Simulation summary

formula; system; functional; remark; harmonic wavenumber [cm-1]; harmonic wavenumber ν̃ of the deuterated analogue (D instead of H) [cm-1]
low-cristobalite SiO₂(101) (single-silanol coverage: 4.9 nm⁻²); band of the O-H stretch of hydrogen-bonded OH bonded to Si (one mode per cell) at the reacting site after the step O-Mo(NMe2)3* → O-MoH(NMe2)2* + MeN=CH2 (earlier: Mo(NMe2)4 binds at O-H and loses NMe2 as HNMe2), 1.6 nm² cell; r²SCAN+rVV10; "such values missed their lab check in r2SCAN+rVV10; the product may have lower forms"; 3447; 2513